Simulation summary

LaRhPdGa2 (I-4m2, No. 119); r²SCAN; states at the Fermi level: 0.60 per eV per atom
Ca4Au2N (I4/mmm, No. 139); r²SCAN; field gradient Vzz (N): 1.25 ×10²¹ V/m²; field gradient's asymmetry (N): 0.00; quadrupole coupling size (N): 0.616 MHz; highest NQR line (N): 0.462 MHz
Au5Zn4Bi (P4/mmm); r²SCAN; colour CIELAB (L*): 90; colour CIELAB (a*): 0.00; colour CIELAB (b*): 0.00; colour CIELAB (C*): 0.00
Ba2RhZn3 (Fmmm); r²SCAN; formation energy: -0.26 eV/atom
C12H12Br2CdN2 (C2/c, No. 15); r2SCAN+rVV10; formation energy: -0.16 eV/atom
Hf2CrAl3 (P6_3/mmc, No. 194); r²SCAN; magnetic moment: 0.39 μB/atom
Cu2AuGa (P4/mmm, No. 123); r²SCAN; mean Bader charge (Cu): 0.14 e; mean Bader charge (Au): -0.73 e; mean Bader charge (Ga): 0.45 e
Y2NiPt3In2 (P3m1, No. 156); r²SCAN; reflectance (450 nm): 43 %; reflectance (550 nm): 50 %; reflectance (633 nm): 60 %; reflectance (650 nm): 61 %
C18H24N6O6S2 (P-1, No. 2); r2SCAN+rVV10; electron density of states mass: 6.7 m_e; effective density of conduction states at 300 K: 4.4e+20 per cm³; distance to the next conduction band: 0.71 eV; hole mass: 3.8 m_e; hole density of states mass: 3.8 m_e; effective density of valence states at 300 K: 1.9e+20 per cm³
MgCoF6 (P-31c, No. 163); r2SCAN+U; mean Bader basin volume (Mg): 4.6 Å³; mean Bader basin volume (Co): 6.1 Å³; mean Bader basin volume (F): 12.8 Å³
CaScGa2 (P4/mmm, No. 123); r²SCAN; plasma frequency: 4.61 eV; rms Fermi velocity: 6.03 ×10⁵ m/s; resistivity times mean free path: 15.1 ×10⁻¹⁶ Ω m²; lowest plasma frequency: 4.10 eV; highest plasma frequency: 4.84 eV; resistivity times mean free path along best axis: 14.2 ×10⁻¹⁶ Ω m²
CuScZrS4 (Imma, No. 74); r²SCAN; mean Bader basin volume (Cu): 14.3 Å³; mean Bader basin volume (Sc): 10.0 Å³; mean Bader basin volume (Zr): 12.4 Å³; mean Bader basin volume (S): 26.2 Å³